Relaxed structures from a DFT study of the gas-phase ligand exchange SiHF3 + AlH3 → SiH2F2 + AlH2F

They can include metastable forms and fragments. Learned potentials proposed many of the starting structures.

The products' complex (1 Al, 3 F, 4 H and 1 Si atoms, singlet), relaxed in ωB97X-D3(BJ):
9
pbc="F F F"
F -0.32 -0.766 -1.257
Si 1.319 0.407 0.111
H 1.836 -0.961 0.091
F 2.183 1.213 1.181
F -0.168 0.43 0.882
Al -1.588 -0.494 -0.141
H 1.254 1.234 -1.094
H -2.572 0.673 -0.536
H -1.944 -1.735 0.764
